Relaxed structures from a DFT study of Si on C's site at the Si core of the basal 30° Shockley partial in SiC (P63mc)

They can include metastable forms and reference structures, such as a clean host or a free molecule. Learned potentials proposed many of the starting structures, and made any amorphous part.

The defect in the dipole's cell (C447Si449, charge +1, net moment 1 μB), relaxed in r2SCAN:
896
Lattice="19.1785 -20.1684 -0.681 18.2296 20.1684 0.7312 0 0 12.3107" pbc="T T T"
Si 11.867 0.264 0.047
Si 20.805 -2.199 0.135
C 15.392 -0.33 0.088
C 17.274 -17.956 0.191
Si 20.838 -17.334 0.195
C 20.887 -15.444 0.248
C 20.893 -5.353 0.241
Si 19.1 -4.729 0.229
C 19.044 -2.833 0.159
C 24.369 -2.8 0.221
Si 15.486 -2.219 0.193
C 15.555 -15.432 0.284
Si 19.116 -14.809 0.259
C 19.14 -12.914 0.289
C 24.501 -12.933 0.313
Si 15.587 -12.284 0.324
Si 20.925 -12.292 0.29
C 15.592 -10.402 0.324
C 20.931 -10.4 0.301
Si 17.369 -9.771 0.301
Si 22.712 -9.769 0.322
C 17.36 -7.879 0.283
C 22.704 -7.865 0.316
Si 15.581 -7.26 0.298
Si 20.916 -7.246 0.283
C 15.56 -5.375 0.271
Si 13.779 -4.755 0.311
Si 24.468 -4.709 0.283
C 13.739 -2.863 0.276
Si 10.249 -2.318 0.337
C 13.807 -12.899 0.363
C 10.257 -10.388 0.427
C 26.287 -10.415 0.385
Si 12.037 -9.771 0.375
C 12.033 -7.891 0.356
Si 10.253 -7.283 0.417
Si 26.274 -7.26 0.407
C 10.249 -5.413 0.421
C 26.264 -5.364 0.385
Si 26.1 -2.092 0.396
Si 28.072 -9.787 0.453
C 28.069 -7.877 0.48
Si 8.479 -4.784 0.496
Si 29.912 -4.719 0.547
C 8.486 -2.907 0.535
C 31.687 -5.358 0.6
Si 8.667 0.246 0.592
C 3.223 -2.845 0.666
C 30.019 -2.807 0.657
Si 5.001 -2.222 0.65
Si 31.81 -2.195 0.72
C 5.075 -0.329 0.749
C 31.9 -0.293 0.846
Si 3.328 0.311 0.777
Si 35.432 0.322 0.839
Si 30.188 0.391 0.918
C 3.426 2.201 0.873
Si 7.051 2.784 0.938
C 8.848 2.112 0.989
C 30.222 2.267 1.033
Si 33.749 2.851 0.961
C 7.09 4.681 0.996
Si 5.303 5.333 0.964
Si 7.112 7.85 1.04
Si 28.498 2.975 1.145
Si 10.698 5.292 1.122
Si 32.024 5.383 1.069
C 10.691 7.206 1.125
C 28.489 4.823 1.164
Si 26.709 5.429 1.242
C 26.709 7.301 1.232
Si 12.474 7.845 1.208
Si 28.488 7.911 1.172
C 12.469 9.744 1.22
Si 24.926 10.403 1.228
C 24.93 12.282 1.223
Si 12.482 12.911 1.249
C 24.983 2.284 1.33
C 12.498 4.681 1.259
C 23.177 4.764 1.324
Si 16.075 5.349 1.328
Si 21.397 5.381 1.344
C 16.053 7.245 1.284
C 21.382 7.27 1.31
Si 17.827 7.877 1.305
Si 23.152 7.902 1.285
C 17.819 9.765 1.293
C 23.15 9.779 1.266
Si 14.252 10.384 1.263
Si 19.597 10.4 1.293
C 14.261 12.286 1.284
C 19.606 12.293 1.3
Si 17.832 12.914 1.309
Si 23.16 12.91 1.27
C 17.859 14.804 1.34
C 23.176 14.792 1.301
Si 16.09 15.436 1.341
Si 21.413 15.431 1.337
C 14.339 2.189 1.423
C 19.702 2.218 1.429
Si 12.523 2.784 1.355
Si 17.912 2.839 1.428
Si 23.205 2.884 1.377
C 17.864 4.727 1.359
C 16.144 17.333 1.404
Si 17.933 17.963 1.418
C 23.342 -0.288 1.538
Si 19.798 0.324 1.537
Si 25.053 0.406 1.468
C 18.009 19.859 1.496
C 18.054 -0.321 1.575
Si 14.448 0.298 1.601
C 19.934 -17.96 1.72
Si 18.172 -17.327 1.739
C 16.388 -2.846 1.732
C 21.7 -2.821 1.707
Si 18.141 -2.21 1.686
Si 23.456 -2.182 1.712
C 12.661 -0.352 1.694
C 18.217 -15.439 1.792
Si 16.451 -14.802 1.823
Si 21.793 -14.818 1.796
C 21.817 -12.92 1.827
Si 18.253 -12.289 1.833
Si 23.605 -12.302 1.849
C 18.259 -10.402 1.839
Si 20.037 -9.77 1.837
C 14.693 -7.88 1.846
C 20.028 -7.873 1.823
Si 18.245 -7.253 1.815
C 18.221 -5.365 1.779
C 23.574 -5.341 1.822
Si 16.437 -4.739 1.792
Si 21.772 -4.721 1.778
Si 12.825 -2.234 1.807
C 16.471 -12.911 1.854
Si 12.926 -12.27 1.913
C 12.927 -10.396 1.906
C 23.605 -10.406 1.868
Si 14.703 -9.769 1.866
Si 25.389 -9.78 1.918
C 25.378 -7.875 1.931
Si 12.912 -7.264 1.883
Si 23.592 -7.241 1.863
C 12.893 -5.379 1.866
Si 11.112 -4.757 1.943
Si 27.186 -4.68 1.91
C 27.2 -2.737 1.88
Si 9.364 -9.77 1.974
C 9.363 -7.897 1.962
Si 7.59 -7.274 2.022
Si 28.967 -7.236 2.034
C 7.599 -5.4 2.045
C 11.065 -2.832 1.951
C 28.977 -5.32 2.052
Si 5.84 -4.749 2.105
Si 7.666 -2.259 2.117
Si 29.05 -2.171 2.148
Si 32.595 -4.728 2.165
C 5.878 -2.857 2.163
C 32.665 -2.828 2.248
Si 2.354 -2.209 2.216
C 7.827 -0.369 2.195
Si 34.456 -2.202 2.276
C 2.423 -0.315 2.294
Si 0.673 0.319 2.317
Si 6.027 0.285 2.277
C 29.238 -0.277 2.416
C 34.532 -0.305 2.369
Si 32.782 0.337 2.406
C 6.126 2.172 2.445
Si 4.346 2.817 2.429
Si 27.612 0.553 2.491
C 32.853 2.225 2.498
C 4.394 4.71 2.487
Si 9.781 2.724 2.62
Si 31.11 2.881 2.572
C 9.792 4.642 2.626
C 31.13 4.761 2.616
Si 8.001 5.303 2.559
C 8.009 7.215 2.585
C 27.606 2.365 2.699
Si 29.375 5.426 2.694
C 29.377 7.298 2.702
Si 9.794 7.841 2.654
C 9.789 9.746 2.682
Si 11.571 10.385 2.746
Si 25.833 2.942 2.835
C 25.827 4.804 2.802
Si 13.395 5.326 2.8
Si 24.048 5.408 2.847
C 13.377 7.227 2.762
C 24.043 7.288 2.822
Si 15.154 7.864 2.812
Si 20.491 7.889 2.847
Si 25.817 7.911 2.778
C 15.146 9.757 2.809
C 20.486 9.773 2.83
C 25.816 9.781 2.758
Si 16.927 10.393 2.83
Si 22.262 10.406 2.81
C 11.572 12.296 2.773
C 16.936 12.29 2.844
C 22.269 12.292 2.811
Si 15.159 12.911 2.832
Si 20.498 12.915 2.84
C 11.607 2.134 2.897
C 22.347 2.238 2.934
C 15.19 4.713 2.868
C 20.524 4.74 2.895
Si 18.741 5.364 2.891
C 18.72 7.257 2.851
C 15.187 14.805 2.865
C 20.52 14.801 2.871
Si 18.755 15.435 2.889
C 18.801 17.329 2.947
C 26.044 -0.248 3.015
C 17.035 2.207 2.976
Si 15.236 2.824 2.951
Si 20.566 2.854 2.955
C 15.399 -0.334 3.131
C 20.69 -0.308 3.095
Si 17.143 0.312 3.089
Si 22.43 0.345 3.053
C 19.034 -2.834 3.242
Si 20.791 -2.198 3.219
C 17.275 -17.955 3.269
Si 20.84 -17.334 3.271
C 20.889 -15.444 3.325
Si 19.116 -14.809 3.336
C 15.56 -5.376 3.345
C 20.888 -5.356 3.321
Si 19.096 -4.73 3.308
C 13.738 -2.867 3.332
C 24.435 -2.789 3.268
Si 15.485 -2.222 3.258
Si 26.227 -2.139 3.321
Si 11.79 0.254 3.296
C 15.556 -15.431 3.362
C 13.808 -12.899 3.441
C 19.141 -12.914 3.367
C 24.499 -12.929 3.391
Si 15.587 -12.284 3.4
Si 20.925 -12.293 3.367
C 15.592 -10.402 3.399
C 20.929 -10.401 3.379
Si 17.369 -9.771 3.378
Si 22.711 -9.771 3.4
C 12.033 -7.891 3.433
C 17.36 -7.879 3.359
C 22.699 -7.869 3.395
Si 15.581 -7.26 3.375
Si 20.912 -7.248 3.362
C 26.275 -5.312 3.438
Si 13.78 -4.757 3.384
Si 24.47 -4.7 3.357
C 10.257 -10.386 3.505
C 26.289 -10.414 3.463
Si 12.037 -9.77 3.451
Si 28.071 -9.777 3.529
Si 10.253 -7.285 3.485
Si 26.28 -7.227 3.471
C 10.248 -5.415 3.492
C 28.066 -7.86 3.555
Si 8.477 -4.79 3.584
Si 29.895 -4.701 3.628
C 8.474 -2.917 3.646
Si 10.228 -2.317 3.598
C 31.674 -5.349 3.677
C 3.225 -2.845 3.737
C 29.937 -2.793 3.697
Si 5.003 -2.222 3.72
Si 31.758 -2.189 3.777
C 5.085 -0.328 3.792
Si 3.333 0.311 3.834
Si 8.594 0.261 3.841
C 31.851 -0.29 3.923
Si 35.432 0.323 3.918
C 3.43 2.2 3.948
Si 30.104 0.369 4.007
Si 7.037 2.799 4.023
Si 33.749 2.852 4.04
Si 5.3 5.338 4.042
C 8.812 2.136 4.086
C 30.203 2.25 4.105
C 7.082 4.691 4.075
Si 32.025 5.384 4.148
Si 7.112 7.851 4.119
C 10.218 -0.508 4.16
Si 28.477 2.942 4.234
C 28.484 4.808 4.241
Si 10.7 5.292 4.197
C 10.692 7.207 4.201
Si 28.488 7.914 4.25
C 12.503 4.686 4.33
Si 26.711 5.43 4.321
C 26.71 7.303 4.31
Si 12.474 7.848 4.284
C 12.466 9.751 4.295
C 23.15 9.78 4.343
Si 14.25 10.388 4.34
Si 24.926 10.404 4.305
C 24.93 12.284 4.3
Si 12.474 12.92 4.327
Si 23.16 12.911 4.345
C 24.988 2.271 4.392
Si 12.536 2.794 4.426
Si 23.21 2.878 4.45
C 17.862 4.726 4.438
C 23.179 4.761 4.401
Si 16.073 5.348 4.407
Si 21.398 5.38 4.421
C 16.052 7.245 4.363
C 21.383 7.269 4.388
Si 17.826 7.877 4.383
Si 23.151 7.904 4.363
C 17.819 9.766 4.371
Si 19.597 10.401 4.371
C 14.255 12.291 4.361
C 19.606 12.293 4.378
Si 17.831 12.914 4.387
C 17.858 14.804 4.419
C 23.177 14.793 4.374
Si 16.09 15.436 4.419
Si 21.414 15.431 4.413
Si 25.087 0.383 4.513
C 14.356 2.191 4.496
C 19.696 2.219 4.508
Si 17.908 2.838 4.507
C 16.147 17.332 4.484
Si 17.935 17.963 4.498
C 23.348 -0.284 4.59
Si 19.783 0.324 4.615
C 18.009 19.859 4.576
C 18.032 -0.319 4.655
Si 14.534 0.297 4.663
C 19.937 -17.96 4.797
Si 18.174 -17.328 4.816
C 16.372 -2.843 4.811
C 21.718 -2.82 4.769
Si 18.127 -2.209 4.764
Si 23.485 -2.176 4.762
C 12.846 -0.368 4.751
C 18.218 -15.439 4.87
Si 16.451 -14.801 4.901
Si 21.791 -14.814 4.875
C 16.471 -12.91 4.931
C 21.816 -12.917 4.905
Si 18.253 -12.289 4.911
Si 23.606 -12.3 4.928
C 18.257 -10.402 4.916
C 23.608 -10.403 4.946
Si 14.707 -9.774 4.944
Si 20.036 -9.771 4.915
C 14.705 -7.892 4.924
C 20.024 -7.875 4.901
Si 18.241 -7.254 4.893
Si 23.592 -7.24 4.935
C 12.926 -5.418 4.944
C 18.215 -5.365 4.857
C 23.573 -5.341 4.891
Si 16.43 -4.738 4.87
Si 21.773 -4.72 4.851
C 27.194 -2.735 4.891
Si 12.871 -2.261 4.881
Si 12.926 -12.268 4.99
C 12.928 -10.393 4.983
Si 25.392 -9.771 4.991
C 9.366 -7.889 5.04
C 25.383 -7.858 4.996
Si 12.93 -7.284 4.96
Si 11.153 -4.837 5.018
Si 27.182 -4.669 4.982
C 11.166 -3.009 5.02
Si 9.366 -9.767 5.053
Si 7.589 -7.276 5.101
Si 28.964 -7.229 5.113
C 7.591 -5.405 5.125
C 28.972 -5.319 5.132
Si 5.831 -4.755 5.184
Si 32.587 -4.724 5.239
C 5.845 -2.87 5.243
Si 7.603 -2.252 5.199
Si 29.021 -2.152 5.228
C 32.641 -2.825 5.305
Si 2.363 -2.209 5.294
Si 34.443 -2.202 5.344
C 7.615 -0.359 5.296
C 2.443 -0.314 5.37
C 34.526 -0.305 5.438
Si 0.682 0.318 5.393
Si 5.93 0.301 5.369
C 29.155 -0.258 5.506
Si 32.774 0.335 5.47
C 6.102 2.186 5.525
Si 4.335 2.829 5.509
C 32.849 2.224 5.57
Si 31.101 2.872 5.641
C 4.388 4.718 5.565
Si 8.004 5.304 5.636
Si 9.8 2.737 5.687
C 9.797 4.648 5.702
C 31.128 4.756 5.689
C 8.01 7.214 5.662
Si 9.794 7.843 5.731
C 27.585 2.38 5.775
Si 29.374 5.428 5.763
C 13.375 7.227 5.84
C 29.377 7.3 5.776
C 9.788 9.751 5.758
C 25.816 9.783 5.836
Si 11.57 10.389 5.824
C 10.244 -0.516 5.899
Si 25.83 2.948 5.897
C 15.188 4.712 5.949
C 25.821 4.81 5.876
Si 13.392 5.324 5.881
Si 24.046 5.411 5.923
C 18.721 7.257 5.928
C 24.041 7.291 5.899
Si 15.153 7.864 5.889
Si 20.492 7.889 5.924
Si 25.817 7.912 5.855
C 15.144 9.758 5.885
C 20.487 9.773 5.908
Si 16.926 10.394 5.907
Si 22.263 10.406 5.888
C 11.569 12.3 5.851
C 16.934 12.291 5.921
C 22.271 12.293 5.889
Si 15.155 12.914 5.909
Si 20.499 12.916 5.917
C 15.182 14.807 5.941
C 20.523 14.802 5.948
C 25.939 -0.275 6.044
C 11.637 2.152 5.956
C 22.35 2.237 6.008
Si 15.232 2.823 6.032
Si 20.568 2.853 6.031
C 20.525 4.74 5.972
Si 18.742 5.364 5.968
Si 18.757 15.436 5.966
C 18.809 17.33 6.024
Si 22.433 0.343 6.112
Si 27.584 0.561 6.128
C 17.033 2.207 6.059
C 15.392 -0.33 6.244
C 20.692 -0.31 6.164
Si 11.867 0.264 6.203
Si 17.139 0.313 6.188
C 17.273 -17.955 6.344
Si 20.838 -17.333 6.35
C 19.034 -2.835 6.31
C 24.417 -2.8 6.331
Si 15.485 -2.219 6.349
Si 20.792 -2.2 6.282
Si 26.197 -2.142 6.319
C 15.554 -15.431 6.438
C 20.888 -15.444 6.403
Si 19.116 -14.809 6.414
C 19.14 -12.914 6.445
Si 20.925 -12.293 6.446
C 17.36 -7.879 6.439
Si 20.912 -7.249 6.436
C 15.559 -5.375 6.427
C 20.887 -5.357 6.394
Si 19.095 -4.73 6.383
Si 24.463 -4.704 6.429
C 13.738 -2.863 6.432
C 13.806 -12.899 6.517
C 24.501 -12.932 6.468
Si 15.587 -12.284 6.479
C 15.592 -10.402 6.48
C 20.929 -10.402 6.456
C 26.289 -10.415 6.536
Si 12.037 -9.771 6.531
Si 17.369 -9.771 6.457
Si 22.71 -9.771 6.477
C 12.033 -7.891 6.511
C 22.698 -7.869 6.469
Si 15.58 -7.26 6.454
Si 26.278 -7.226 6.544
C 26.271 -5.31 6.509
Si 13.779 -4.755 6.467
Si 10.249 -2.318 6.493
C 10.257 -10.388 6.582
Si 28.07 -9.775 6.607
C 28.065 -7.858 6.634
Si 10.253 -7.283 6.573
C 10.249 -5.413 6.577
Si 8.479 -4.784 6.651
Si 29.895 -4.698 6.704
C 8.487 -2.907 6.691
Si 8.667 0.246 6.747
C 31.674 -5.349 6.754
C 3.224 -2.845 6.822
C 29.941 -2.796 6.765
Si 5.002 -2.222 6.806
Si 31.762 -2.192 6.847
C 5.075 -0.329 6.904
Si 3.329 0.311 6.932
C 31.878 -0.294 6.992
Si 35.429 0.324 6.989
C 3.427 2.201 7.028
Si 30.143 0.349 7.065
C 8.848 2.112 7.145
Si 7.051 2.784 7.093
Si 33.747 2.851 7.113
Si 5.304 5.333 7.119
C 30.201 2.247 7.178
C 7.09 4.681 7.151
Si 32.022 5.383 7.221
Si 7.113 7.85 7.194
Si 28.481 2.981 7.294
C 28.49 4.832 7.317
Si 10.698 5.292 7.277
C 10.691 7.207 7.279
Si 28.488 7.91 7.327
C 12.497 4.681 7.414
Si 26.709 5.43 7.396
C 16.053 7.245 7.439
C 26.708 7.303 7.387
Si 12.473 7.85 7.361
Si 23.151 7.903 7.441
C 12.466 9.752 7.372
C 17.819 9.766 7.448
C 23.15 9.779 7.422
Si 14.25 10.388 7.418
Si 19.597 10.401 7.448
Si 24.926 10.403 7.383
C 14.254 12.291 7.438
C 24.93 12.282 7.379
Si 12.474 12.921 7.405
Si 23.16 12.91 7.425
C 24.985 2.281 7.459
Si 12.523 2.784 7.51
Si 23.21 2.882 7.524
C 17.864 4.727 7.515
C 23.177 4.764 7.478
Si 16.075 5.35 7.484
Si 21.398 5.381 7.499
C 21.382 7.269 7.466
Si 17.827 7.877 7.46
C 19.606 12.293 7.455
Si 17.831 12.914 7.464
C 17.858 14.804 7.494
C 23.176 14.792 7.456
Si 16.089 15.437 7.494
Si 21.414 15.431 7.493
Si 25.035 0.397 7.563
C 14.339 2.189 7.579
C 19.704 2.218 7.586
Si 17.913 2.839 7.584
C 16.147 17.334 7.551
Si 17.934 17.963 7.57
C 18.007 19.859 7.648
C 18.055 -0.321 7.733
C 23.322 -0.291 7.672
Si 19.8 0.323 7.693
C 21.695 -2.825 7.836
Si 18.141 -2.21 7.841
Si 23.448 -2.184 7.815
Si 14.449 0.298 7.757
C 19.933 -17.96 7.874
Si 18.172 -17.327 7.892
C 18.216 -15.439 7.947
C 18.221 -5.365 7.935
Si 16.437 -4.739 7.948
Si 21.769 -4.723 7.925
C 16.388 -2.846 7.888
C 27.186 -2.716 7.893
C 12.661 -0.352 7.85
Si 16.45 -14.802 7.977
Si 21.793 -14.818 7.952
C 16.471 -12.911 8.008
C 21.817 -12.921 7.982
Si 18.253 -12.289 7.989
Si 23.604 -12.303 8.005
C 18.259 -10.402 7.994
C 23.604 -10.407 8.022
Si 14.703 -9.769 8.021
Si 20.037 -9.77 7.993
C 14.693 -7.88 8.002
C 20.028 -7.873 7.979
Si 12.913 -7.264 8.038
Si 18.245 -7.253 7.971
Si 23.59 -7.244 8.01
C 12.893 -5.379 8.023
C 23.571 -5.345 7.966
Si 12.825 -2.234 7.963
Si 12.925 -12.27 8.068
C 12.927 -10.395 8.061
Si 9.364 -9.771 8.13
Si 25.388 -9.782 8.061
C 9.363 -7.897 8.117
C 25.375 -7.88 8.06
Si 11.113 -4.757 8.099
Si 27.175 -4.665 8.053
C 11.066 -2.832 8.106
Si 7.59 -7.274 8.178
Si 28.963 -7.229 8.193
C 7.599 -5.4 8.201
C 28.971 -5.31 8.213
Si 5.84 -4.75 8.261
Si 32.594 -4.727 8.314
C 5.878 -2.857 8.319
Si 7.666 -2.26 8.273
Si 29.05 -2.156 8.308
C 32.666 -2.827 8.369
Si 2.353 -2.209 8.371
Si 34.455 -2.202 8.414
C 7.827 -0.369 8.351
C 2.422 -0.314 8.448
Si 6.027 0.285 8.432
C 34.531 -0.304 8.516
Si 0.672 0.319 8.47
Si 32.779 0.336 8.549
Si 27.626 0.562 8.495
C 29.265 -0.284 8.617
C 6.126 2.172 8.6
C 32.851 2.225 8.646
Si 4.346 2.817 8.585
C 4.394 4.71 8.642
Si 31.104 2.878 8.71
Si 8.001 5.303 8.714
C 8.009 7.215 8.739
Si 9.78 2.724 8.775
C 9.792 4.642 8.78
C 31.129 4.76 8.765
Si 29.373 5.426 8.846
Si 9.793 7.841 8.807
C 9.789 9.747 8.833
C 27.616 2.377 8.859
C 13.377 7.227 8.915
C 29.377 7.299 8.859
Si 25.816 7.91 8.933
C 25.816 9.78 8.914
Si 11.57 10.387 8.901
C 11.57 12.299 8.929
Si 25.846 2.931 8.976
C 15.191 4.712 9.023
C 25.826 4.798 8.953
Si 13.395 5.326 8.954
Si 18.742 5.363 9.046
Si 24.05 5.406 9
C 18.721 7.256 9.006
C 24.043 7.287 8.977
Si 15.155 7.864 8.966
Si 20.492 7.888 9.002
C 15.146 9.757 8.961
C 20.486 9.772 8.986
Si 16.927 10.393 8.984
Si 22.262 10.405 8.966
C 16.936 12.29 8.998
C 22.269 12.292 8.967
Si 15.159 12.912 8.986
Si 20.498 12.915 8.995
C 15.187 14.805 9.017
C 20.52 14.801 9.026
Si 18.755 15.435 9.043
C 26.001 -0.174 9.094
C 11.606 2.134 9.052
C 17.036 2.206 9.132
C 22.357 2.235 9.088
Si 15.237 2.823 9.106
Si 20.572 2.852 9.11
C 20.526 4.739 9.05
C 18.801 17.33 9.1
Si 26.086 -2.029 9.215
Si 17.146 0.311 9.246
Si 22.442 0.342 9.202
C 15.402 -0.334 9.288
C 20.699 -0.31 9.253
C 17.274 -17.956 9.422
Si 20.839 -17.334 9.426
C 19.042 -2.833 9.395
C 24.375 -2.791 9.37
Si 15.487 -2.222 9.414
Si 20.802 -2.2 9.367
C 15.555 -15.431 9.516
C 20.888 -15.445 9.481
Si 19.116 -14.809 9.491
C 19.14 -12.914 9.522
C 24.498 -12.93 9.546
Si 20.925 -12.293 9.523
C 20.93 -10.401 9.534
Si 17.369 -9.771 9.534
C 17.361 -7.879 9.515
C 22.703 -7.867 9.549
Si 15.581 -7.26 9.531
Si 20.915 -7.247 9.516
C 15.561 -5.376 9.501
C 20.892 -5.354 9.476
Si 13.781 -4.757 9.539
Si 19.099 -4.729 9.463
Si 24.469 -4.706 9.497
C 13.74 -2.867 9.488
Si 11.79 0.254 9.451
C 13.807 -12.899 9.596
Si 15.587 -12.284 9.555
C 15.592 -10.402 9.554
C 26.286 -10.415 9.615
Si 12.037 -9.771 9.607
Si 22.712 -9.771 9.555
C 12.033 -7.891 9.589
Si 10.253 -7.285 9.641
Si 26.27 -7.263 9.602
C 10.248 -5.416 9.647
C 26.258 -5.374 9.556
C 10.257 -10.388 9.661
Si 28.072 -9.785 9.682
C 28.067 -7.874 9.709
Si 8.476 -4.79 9.74
C 31.686 -5.358 9.831
Si 29.91 -4.712 9.789
C 8.474 -2.918 9.802
C 30.014 -2.804 9.833
Si 10.228 -2.317 9.753
C 3.223 -2.845 9.893
Si 5.002 -2.222 9.875
Si 31.803 -2.19 9.91
C 5.084 -0.328 9.947
Si 3.332 0.311 9.989
Si 8.594 0.261 9.996
C 31.884 -0.289 10.08
Si 35.433 0.323 10.069
Si 30.147 0.385 10.137
C 3.429 2.2 10.103
C 8.812 2.136 10.241
Si 7.037 2.799 10.178
Si 33.748 2.851 10.19
C 7.082 4.691 10.23
Si 5.3 5.338 10.197
C 10.218 -0.508 10.316
C 30.219 2.262 10.254
Si 32.024 5.383 10.298
Si 7.111 7.85 10.272
Si 28.489 2.94 10.372
C 28.486 4.806 10.401
Si 10.7 5.292 10.351
C 10.692 7.206 10.355
Si 12.475 7.845 10.437
Si 28.487 7.912 10.406
C 12.469 9.745 10.446
C 12.503 4.686 10.485
Si 26.711 5.422 10.473
C 16.052 7.244 10.517
C 21.384 7.268 10.543
C 26.71 7.298 10.465
Si 17.827 7.876 10.538
Si 23.152 7.902 10.518
C 17.819 9.765 10.526
C 23.15 9.779 10.499
Si 14.252 10.384 10.494
Si 19.597 10.4 10.526
Si 24.926 10.404 10.46
C 14.261 12.286 10.514
C 19.606 12.293 10.533
C 24.93 12.283 10.455
Si 12.482 12.912 10.482
Si 17.832 12.914 10.542
Si 23.16 12.911 10.501
C 23.176 14.793 10.529
C 25 2.276 10.551
Si 12.536 2.794 10.581
Si 23.217 2.877 10.605
C 17.863 4.725 10.593
C 23.181 4.76 10.556
Si 16.074 5.348 10.562
Si 21.4 5.379 10.576
C 17.859 14.804 10.573
Si 16.09 15.436 10.572
Si 21.413 15.431 10.568
C 16.144 17.333 10.632
Si 25.107 0.395 10.656
C 14.356 2.19 10.651
C 19.702 2.217 10.664
Si 17.911 2.837 10.662
Si 17.933 17.963 10.65
C 18.009 19.859 10.729
C 18.039 -0.319 10.813
C 23.373 -0.286 10.756
Si 14.534 0.297 10.819
Si 19.792 0.322 10.773
C 21.725 -2.818 10.926
Si 18.135 -2.209 10.92
Si 23.493 -2.177 10.915
C 12.846 -0.367 10.906
C 19.936 -17.961 10.952
Si 18.173 -17.329 10.971
C 18.217 -15.44 11.025
Si 21.79 -14.814 11.03
Si 18.244 -7.253 11.049
C 18.219 -5.364 11.013
C 23.581 -5.333 11.047
Si 16.432 -4.737 11.026
Si 21.779 -4.717 11.006
C 16.378 -2.842 10.967
Si 27.228 -2.691 10.985
Si 12.871 -2.261 11.037
Si 16.45 -14.802 11.055
C 16.471 -12.91 11.087
C 21.816 -12.918 11.061
Si 12.926 -12.27 11.145
Si 18.253 -12.289 11.066
Si 23.605 -12.302 11.083
C 12.928 -10.395 11.139
C 18.258 -10.401 11.072
C 23.606 -10.405 11.101
Si 14.707 -9.775 11.099
Si 20.037 -9.77 11.07
Si 25.39 -9.778 11.146
C 14.704 -7.893 11.079
C 20.027 -7.872 11.057
Si 12.93 -7.285 11.116
Si 23.597 -7.238 11.09
C 12.927 -5.418 11.099
Si 27.196 -4.896 11.137
Si 9.366 -9.767 11.208
C 9.365 -7.889 11.195
C 25.384 -7.868 11.151
Si 11.153 -4.837 11.173
C 11.166 -3.009 11.176
Si 7.589 -7.276 11.256
Si 28.991 -7.277 11.27
C 7.591 -5.405 11.281
C 29.018 -5.394 11.29
Si 5.83 -4.755 11.339
Si 32.596 -4.729 11.394
C 5.845 -2.87 11.398
Si 7.603 -2.252 11.354
Si 2.36 -2.209 11.449
Si 29.285 -2.073 11.43
C 32.657 -2.826 11.463
Si 34.453 -2.202 11.5
C 7.615 -0.359 11.451
C 2.441 -0.314 11.525
Si 0.681 0.317 11.548
Si 5.93 0.301 11.524
C 34.538 -0.306 11.597
Si 32.792 0.336 11.625
C 29.255 -0.197 11.682
C 6.101 2.186 11.68
C 32.856 2.224 11.727
Si 4.335 2.829 11.665
C 4.388 4.717 11.72
Si 9.8 2.737 11.842
Si 31.113 2.881 11.79
C 31.131 4.761 11.845
Si 8.003 5.304 11.791
C 8.008 7.215 11.817
C 27.601 2.359 11.94
C 9.797 4.649 11.857
Si 29.375 5.427 11.918
C 29.377 7.298 11.934
Si 9.794 7.839 11.886
C 9.791 9.744 11.913
C 25.826 4.8 12.035
Si 13.392 5.323 12.036
C 13.375 7.225 11.995
Si 15.154 7.862 12.044
Si 25.817 7.91 12.009
C 15.146 9.755 12.04
C 25.817 9.782 11.991
Si 11.58 10.372 11.979
Si 22.262 10.406 12.043
C 11.59 12.271 12.006
C 22.27 12.293 12.044
C 10.244 -0.516 12.054
C 11.637 2.152 12.111
Si 25.832 2.937 12.065
C 15.189 4.712 12.104
C 20.527 4.739 12.127
Si 18.742 5.363 12.123
Si 24.049 5.407 12.079
C 18.721 7.256 12.084
C 24.043 7.287 12.055
Si 20.492 7.888 12.08
C 20.487 9.773 12.063
Si 16.927 10.392 12.062
C 16.936 12.289 12.076
Si 15.159 12.91 12.064
Si 20.498 12.916 12.072
C 15.188 14.804 12.096
C 20.522 14.802 12.103
Si 18.756 15.436 12.121
Si 27.636 0.547 12.173
C 17.033 2.207 12.214
C 22.358 2.236 12.166
Si 15.233 2.822 12.187
Si 20.572 2.852 12.187
C 18.804 17.331 12.179
C 20.706 -0.309 12.325
C 25.976 -0.225 12.273
Si 17.14 0.312 12.343
Si 22.451 0.343 12.277
